When O interstitial at the asymmetric Σ27 (1 -4 1)/(-11 -4 5) grain boundary in fcc Rh (35.4° misorientation) (number 1 of 146 candidate sites, most stable first, ranked by a machine-learned force field, solute areal density 1.09 nm⁻²) is calculated with DFT (r2SCAN) (remark: not checked against measurements), the energy of segregation from the most favorable bulk Rh site (negative for exothermic segregation) is -2.08 eV.